Simulation summary

With GGA-PBEsol, we obtain for layered lithium niobite (+3% uniaxial strain along [11-20], other dimensions held) a lowest q = 0 optical phonon frequency ν_opt (minus sign if imaginary) of 63.99 cm^-1.
With GGA-PBEsol, we obtain for orthorhombic Al3C2GaO2 (No. 42) (-0.8% uniaxial strain along [010]) a lowest q = 0 optical phonon frequency ν_opt (minus sign if imaginary) of 172.2 cm^-1.
With GGA-PBEsol, we obtain for MnCrAl (P4/nmm) a lowest q = 0 optical phonon frequency ν_opt (minus sign if imaginary) of 165.1 cm^-1.
Calculations on monoclinic Br2GeI (No. 12) (at 6 GPa) with optB88-vdW yield a lowest q = 0 optical phonon frequency ν_opt (minus sign if imaginary) of 38.56 cm^-1.
With PET-MAD-S 1.6 (machine-learned potential), we obtain for Ge2Si3 (R3m) a lowest q = 0 optical phonon frequency ν_opt (minus sign if imaginary) of 58.80 cm^-1.
With r2SCAN+D3(BJ), we obtain for ZrP2O6F2 (P-3m1) (+1% biaxial strain in the (0001) plane) a lowest q = 0 optical phonon frequency ν_opt (minus sign if imaginary) of 42.72 cm^-1.
With MACE-MPA-0 (machine-learned potential), we obtain for tetragonal BaRuSb (No. 129) a lowest q = 0 optical phonon frequency ν_opt (minus sign if imaginary) of 75.78 cm^-1.
Calculations on monoclinic BaHfS4Sr (No. 11) with MACE-MPA-0 (machine-learned potential) yield a lowest q = 0 optical phonon frequency ν_opt (minus sign if imaginary) of -60.02 cm^-1.
With PET-OMat-S (machine-learned potential), we obtain for cubic FeInIrZr (No. 216) (on the lattice of TiFeIrIn) a lowest q = 0 optical phonon frequency ν_opt (minus sign if imaginary) of 192.1 cm^-1.
Calculations on ZnHgS2 (Pmn21) (+1.5% biaxial strain in the (001) plane, other dimensions held) with Stillinger-Weber (force field) yield a lowest q = 0 optical phonon frequency ν_opt (minus sign if imaginary) of 36.10 cm^-1.
With EAM (force field), we obtain for MoSi2-type Au2Al (I4/mmm) a lowest q = 0 optical phonon frequency ν_opt (minus sign if imaginary) of 95.27 cm^-1.
With r2SCAN meta-GGA, we obtain for rhombohedral Ba2BiO6Ta (No. 148) (+1% biaxial strain in the (10-10) plane) a lowest q = 0 optical phonon frequency ν_opt (minus sign if imaginary) of 50.02 cm^-1, an average high-frequency dielectric constant of 5.144 and a n_avg (long-wavelength limit, mean over directions) of 2.268.
Calculations on tetragonal CaNiRhSi2 (No. 119) with HSEsol yield a lowest q = 0 optical phonon frequency ν_opt (minus sign if imaginary) of 179.4 cm^-1.
Calculations on tetragonal MgPb4S3Se2 (No. 107) with r2SCAN meta-GGA yield a lowest q = 0 optical phonon frequency ν_opt (minus sign if imaginary) of -59.76 cm^-1.
With GGA-PBEsol, we obtain for InGa2Se2 (Cm) (on the lattice of InGa2Te2) a lowest q = 0 optical phonon frequency ν_opt (minus sign if imaginary) of 39.81 cm^-1.
With optB88-vdW, we obtain for NiAs-type CuSn (No. 194) (+3% shear strain between [0001] and [11-20]) a lowest q = 0 optical phonon frequency ν_opt (minus sign if imaginary) of 89.07 cm^-1.
With SevenNet-0 (machine-learned potential), we obtain for cubic F6SnSr (No. 225) a lowest q = 0 optical phonon frequency ν_opt (minus sign if imaginary) of -32.34 cm^-1.
Calculations on LaScNi2Sn2 (P-3m1) (at 1 GPa) with GGA-PBEsol yield a lowest q = 0 optical phonon frequency ν_opt (minus sign if imaginary) of 93.28 cm^-1.
Calculations on FeSi-type GeRu (+2% uniaxial strain along [111]) with GGA-PBEsol yield a lowest q = 0 optical phonon frequency ν_opt (minus sign if imaginary) of 116.5 cm^-1.
Calculations on tetragonal Sn2YZn (No. 129) (-0.5% biaxial strain in the (001) plane) with GGA-PBEsol yield a lowest q = 0 optical phonon frequency ν_opt (minus sign if imaginary) of 57.63 cm^-1.
With GGA-PBEsol, we obtain for tetragonal OSb2Sr4 (No. 107) (+1% uniaxial strain along [001]) a lowest q = 0 optical phonon frequency ν_opt (minus sign if imaginary) of 66.62 cm^-1.
With HSE06 hybrid DFT, we obtain for monoclinic Mo2V (No. 12) a lowest q = 0 optical phonon frequency ν_opt (minus sign if imaginary) of 194.9 cm^-1.
Calculations on monoclinic As2In5P2Sb (No. 8) (+1.6% uniaxial strain along [100]) with r2SCAN meta-GGA yield a lowest q = 0 optical phonon frequency ν_opt (minus sign if imaginary) of 43.12 cm^-1.
With HISS, we obtain for tetragonal AuPdSn (No. 107) a lowest q = 0 optical phonon frequency ν_opt (minus sign if imaginary) of 89.80 cm^-1.